Measurements on BN (R3m) find a formation enthalpy of -247.6 kJ/mol, or -1.283 eV/atom (r-BN (rhombohedral), 298 K, derived from measured w-BN to r-BN transformation enthalpy, transformation enthalpy calorimetry). Calculations on r-boron nitride [R3m, No. 160] with rSCAN (remark: doubtful: it includes the strain energy of another functional's geometry) yield a formation enthalpy of -1.39 eV per atom. Calculations on Sr2HfZrS6 [I4/m] with DFT-LDA yield a formation enthalpy of -1.95 eV per atom.